| Compound | Space group | Case | Theory | Result | experimental value |
|---|---|---|---|---|---|
| Zr<sub>3</sub>ON | R-3, #148 | - | isotropic Eliashberg theory in r2SCAN | superconducting T<sub>c</sub> within the isotropic approximation to Eliashberg theory 5.5 K | - |
| MgLiNa<sub>2</sub>B<sub>6</sub>C<sub>6</sub> | Cm, #8 | - | isotropic Eliashberg theory in r2SCAN | superconducting T<sub>c</sub> within the isotropic approximation to Eliashberg theory 31.4 K | - |
| Nb19Ge5 | Pmmm | spin-orbit: if heavy | isotropic Eliashberg theory in r2SCAN | superconducting T<sub>c</sub> within the isotropic approximation to Eliashberg theory 21.2 K | - |
| Ga<sub>3</sub>Pd<sub>2</sub>Ge | P-4m2, #115 | spin-orbit: if heavy | isotropic Eliashberg theory in r2SCAN | superconducting T<sub>c</sub> within the isotropic approximation to Eliashberg theory 2.8 K | - |
| Nb<sub>2</sub>Ti | P-3m1, #164 | spin-orbit: if heavy | isotropic Eliashberg theory in r2SCAN | superconducting T<sub>c</sub> within the isotropic approximation to Eliashberg theory 17.5 K | Nb2Ti (Im-3m): superconducting temperature = 9.3 K |
| Be<sub>7</sub>Pd<sub>4</sub>Si | P-3m1, #164 | - | isotropic Eliashberg theory in PBEsol | superconducting T<sub>c</sub> within the isotropic approximation to Eliashberg theory 1.1 K | - |
| PdPb3Bi2 | P4/nmm | - | isotropic Eliashberg theory in r2SCAN | superconducting T<sub>c</sub> within the isotropic approximation to Eliashberg theory 6.3 K | - |
| BaGe2 | P-3m1 | spin-orbit: if heavy | isotropic Eliashberg theory in r2SCAN | superconducting T<sub>c</sub> within the isotropic approximation to Eliashberg theory 0.0 K | - |
| Mg6Sn2Sb | P-3m1 | spin-orbit: if heavy | Eliashberg theory (on r2SCAN's linear response, with PBEsol's spin-orbit correction) | superconducting T<sub>c</sub> within the isotropic approximation to Eliashberg theory 0.1 K; anisotropic Eliashberg T<sub>c</sub> (r2SCAN, with any spin-orbit correction) 0.6 K; electron-phonon coupling constant λ 0.42; r2SCAN logarithmically averaged phonon energy ħω_log, with the spin-orbit coupling correction if any 7.5 meV; Sommerfeld coefficient γ (r2SCAN, SOC-corrected where applicable) 8.29 mJ/(mol K²); London magnetic penetration depth of the defect-free crystal (r2SCAN plus any SOC correction) 59 nm | - |
| InSnBi | R3m | - | isotropic Eliashberg theory in PBEsol | superconducting T<sub>c</sub> within the isotropic approximation to Eliashberg theory 5.5 K | - |
| Al<sub>3</sub>Mg | Pm-3m, #221 | spin-orbit: if heavy | isotropic Eliashberg theory in r2SCAN | superconducting T<sub>c</sub> within the isotropic approximation to Eliashberg theory 0.4 K | - |
| Nb<sub>5</sub>Ta<sub>2</sub>Hf | P4/mmm, #123 | - | isotropic Eliashberg theory in r2SCAN | superconducting T<sub>c</sub> within the isotropic approximation to Eliashberg theory 18.7 K | - |